Calculated properties

| Formula | System | Method | Remark | IR intensity per cell from the dynamic dipole normal to the surface [km/mol] |
|---|---|---|---|---|
| H-terminated Ge(100)-(2×1) (one H per dimer atom) | band of the antisymmetric C-H stretch of CH3 bonded to Si (6 modes per cell) at the reacting site after the step Ge-H* + SiMe3(NMe2) → Ge-SiMe3* + HNMe2, 1.3 nm² cell | DFT-PBEsol | not checked against measurements; the product may have lower forms | 6.1 |